Calculated properties

an N dangling bond (backed by three Al) with S in place of the N near the interface of Al2O3 on Al0.25Ga0.75N(0001), 1.3 Å into the Al0.25Ga0.75N from interface 2, the N face, (000-1), of Al0.25Ga0.75N against Al2O3
functional: r2SCAN
remark: one site in one model; not checked against measurements
passivation reaction energy (negative if exothermic) exchanging atoms with orthorhombic S8 and N2 molecules (Fermi level at mid-gap of Al0.25Ga0.75N): -0.86 eV

transition structure for formation of MoH(O)Cl3 and SiH3SiH2Cl via gas-phase ligand exchange of MoOCl4 with Si2H6, singlet path
functional: ωB97X-D3(BJ)
magnitude of the imaginary vibrational frequency: 158 cm⁻¹
internuclear distance R(Mo–Si) of the additional bond between the two reactant fragments: 3.11 Å
MBO(Mo–Si) for the additional bond between reactants 1 and 2: 0.25
sum of Hirshfeld atomic charges Σq over the fragment from reactant 1: 0.01 e

amorphous SiN:H network in which H makes up 20% of the atoms (Si44N62H26 cell), reaction Si-H + HBr → Si-Br + H2 of one molecule with one Si-H bond, at one 1.48 Å bond picked for a low transition state, with the attacked Si bonded to H at 1.48, N at 1.74, N at 1.75 and N at 1.78 Å, and the leaving H to 1 Si
functional: r²SCAN+rVV10
remark: the glass is a bond-switching model
zero-point energy correction to the pre-reaction complex energy (relative to the free gas and the empty glass): 0.05 eV
change in zero-point energy from the isolated gas molecule and empty glass to the transition state: 0.02 eV
ZPE correction to the reaction energy (relative to the free gas and the empty glass, by-product removed to the gas phase): -0.10 eV

monoclinic HfO2, point defect Va_Hf, net spin 1 μB at charge -1 and 0 μB at charge -2, in a metastable form at charge -1
functional: HSE06
remark: one charge is never the lowest (negative U); the host also self-traps holes; such barriers missed their lab check, and real ones can be far lower
Marcus-theory energy barrier to hole capture, initial charge -2: 0.04 eV

amorphous In-Ga-Zn-O (In:Ga:Zn = 10:1:1), In atom (bonded to 6 O; 3.71 Å from the defect) at an O vacancy (charge +2; the missing O was bonded to 4 In; nearest metals In at 2.3 Å, In at 2.4 Å, In at 2.4 Å, In at 2.8 Å and In at 3.4 Å)
functional: HSE06 on r²SCAN geometries
remark: such values missed their lab check, which had only other elements; a learned potential made the glass
C_Q(¹¹⁵In): -259 MHz

o-Hf0.5Zr0.5O2(100)/a-Al2O3 heterostructure, Al atom (bonded to 6 O at 1.88 to 2.13 Å; 4.5 Å into the amorphous Al2O3 from the interface) in a stack
functional: r²SCAN ΔSCF on HSE06 geometries
remark: atoms' shifts narrowly missed their lab check; one small model of the interface; the alloy is an ordered stand-in; the frozen core made Al's shifts 12% off in test molecules
Al 2p core-electron binding energy shift (ΔCEBE), with the a-Al2O3 interior average set to zero: 0.55 eV

a-InGaZnO4 (low density, 5.53 g/cc), O atom (neighbours Ga at 1.96 Å (which has 4 O), In at 2.21 Å (5 O), In at 2.21 Å (5 O), In at 2.23 Å (6 O)), defect-free, quenched sample 8
functional: LAK ΔSCF on r²SCAN geometries
remark: not checked against measurements; a learned potential made the glass
O 1s core-level binding energy shift relative to the O average in the defect-free film: 0.41 eV

HNMe2 adsorbed on α-cristobalite SiO2(101) with 4.9 F per nm², coverage 0.61 per nm², intact
functional: r²SCAN+rVV10
net Bader charge of the adsorbate: 0.09 e
shift in the local vacuum level above the surface upon adsorption: -0.84 eV

CH2N(ads) → HCN(ads) + H(ads) on ε-TaN(10-11) (N termination)
functional: optB88-vdW//rev-vdW-DF2
remark: the same calculation in rev-vdW-DF2 missed its lab check
forward barrier E_a,fwd, referenced to the adsorbed reactant: 0.60 eV

CH3OH/ScSi(010) (Sc/Si-terminated, axis convention c < a < b)
functional: rev-vdW-DF2
remark: this method missed its lab check; the program warned about an electronic state
adsorbate binding energy (negative = attractive): -0.95 eV
formation energy relative to CH4(g), H2O(g) and H2(g): 0.22 eV

Σ3 (331)/(5 5 11)[1-10] asymmetric tilt grain boundary in fcc Cu
functional: r2SCAN
distance from the centre of the largest interstitial void to the nearest atomic nucleus: 1.90 Å

the reaction CO* → C* + O* on Si-terminated NbSi2(10-12)
functional: harmonic transition-state theory on rev-vdW-DF2
remark: this method missed its lab check on barriers; the surface itself rearranges
log10 of the reverse rate coefficient in s⁻¹ per surface site at 300 °C, for unit coverages of the reacting species: -5.1

bare W(110) surface, methoxo(methyl)bis(methylcyclopentadienyl)hafnium adsorbed on a full inhibitor layer of aniline (bound by aniline → C6H6N* + ½ H2; 2.0 per nm²), less one molecule per cell,, 1.48 nm² cell, gas at 10 Pa
functional: transition-state theory on r²SCAN+rVV10
remark: not checked against measurements; with estimated vibrations
log10 of the equilibrium fractional coverage by the intact molecule at 250 °C, ignoring reactions: 0.0

the gas-phase reaction Te(iPr)2 + H2O → Te(iPr)(OH) + C3H8
functional: PBE0-D3(BJ)
magnitude of the imaginary vibrational frequency at the first-order saddle point: 1517 cm⁻¹
O···H separation in the TS structure for the bond undergoing scission: 1.168 Å
Te···C separation in the TS structure for the bond undergoing scission: 2.667 Å
forming C-H bond length in the transition state: 1.477 Å
forming Te-O bond length in the transition state: 2.220 Å

borophosphosilicate glass (BPSG) with 3 B and 2 P atoms per 14 Si atoms (Si28B6P4O75 cell), one N2 molecule, at one cell's bottleneck, in a ring of 7 Si, 1 B, 3 P and 11 O atoms, centred 2.39 Å from the nearest atom of the undisturbed glass, closest contact N to O 2.58 Å
functional: PBE0-D3(BJ) on r²SCAN+rVV10 geometries
remark: not checked against measurements; the glass is a bond-switching model
activation energy for permeation, from the gas phase to the top of the easiest path through the glass: 0.57 eV
percolation barrier for diffusion through the glass, measured from the deepest site: 0.80 eV

a single Pt adatom on graphene
functional: rev-vdW-DF2
remark: the same calculation in r2SCAN+rVV10 missed its lab check on metal adatoms
adsorption energy relative to the free atom (negative = bound): -1.869 eV